formula	case	functional	remark	Bader atomic charge Q of the attacked phosphorus centre [e]	q_Bader(leaving O) [e]
phosphosilicate glass (PSG) with P:Si = 1:8 (Si₃₂P₄O₇₄ model)	reaction P-O + H2 → P-H + H-O of one molecule with one P-O bond, local environment of one typical 1.59 Å bond before the molecule approaches: 4 O around the attacked P, 2 P around the departing O, with a 133° bond angle at the latter	r2SCAN+rVV10	the glass is a bond-switching model	3.78	-1.57